Q: What does HSE06 give for molybdenum-site beryllium (BeMo) in α-MoTe₂?
A: The nearest-neighbour Be–Te distance, charge state +1 is 2.49 angstrom, the magnitude of the Be displacement from its lattice site for defect charge +1 is 1.34 angstrom, the nearest-neighbour Be–Te distance, charge state 0 is 2.53 angstrom, the magnitude of the Be displacement from its lattice site for defect charge 0 is 1.22 angstrom, the nearest-neighbour Be–Te distance, charge state -1 is 2.53 angstrom and the magnitude of the Be displacement from its lattice site for defect charge -1 is 1.34 angstrom.